First-principles data

| Compound | Case | Functional | Remark | Result |
|---|---|---|---|---|
| reaction Ru(tmm)(CO)3* → Ru(CH2C(CH)CH2)(CO)3* + H* on Ru(0001) precovered with 7.5 H per nm² | 1.59 nm² cell, tmm: trimethylenemethane | harmonic transition-state theory on RPBE//rev-vdW-DF2 | an adsorbed state may be short-lived; may be too fast, as any rise to the separated fragments isn't counted | lg(k_fwd/s⁻¹) at 200 °C 11.0; lg(k_fwd/s⁻¹) at 300 °C 11.4; lg(k_fwd/s⁻¹) at 400 °C 11.7 |
| surface reaction hfac(ads) + N2H4(ads) → Hhfac(ads) + NH2NH(ads) on Rh(211) | Hhfac: hexafluoroacetylacetone (enol), hfac: hexafluoroacetylacetonate | harmonic transition-state theory on RPBE//rev-vdW-DF2 | a lower minimum lies just before the saddle | log10(k_f/s⁻¹) at 200 °C, per site at unit coverages 11.7; log10(k_f/s⁻¹) at 300 °C, per site at unit coverages 11.8; log10(k_f/s⁻¹) at 400 °C, per site at unit coverages 11.9 |
| MoOCl3_ads + AlH3_ads → AlH3Cl_ads + MoOCl2_ads over Mo(110) | - | harmonic transition-state theory on RPBE//rev-vdW-DF2 | only an estimate, as no saddle converged; further bonds break past the saddle | log10(k_f/s⁻¹) at 200 °C, per site at unit coverages 1.1; log10(k_f/s⁻¹) at 300 °C, per site at unit coverages 3.0; log10(k_f/s⁻¹) at 400 °C, per site at unit coverages 4.4 |
| the reaction cyclo[CH(SiCl2)CHCHCHCH]* → cyclo[CH(SiCl)CHCHCHCH]* + Cl* on Si-terminated C54-TiSi2(111) | - | harmonic transition-state theory on optB88-vdW//rev-vdW-DF2 | the same calculation in rev-vdW-DF2 missed its lab check on barriers | lg(k_fwd/s⁻¹) at 200 °C 10.9; lg(k_fwd/s⁻¹) at 300 °C 11.3; lg(k_fwd/s⁻¹) at 400 °C 11.5; lg(k_rev/s⁻¹) at 300 °C, site-normalised, unit coverages 12.2 |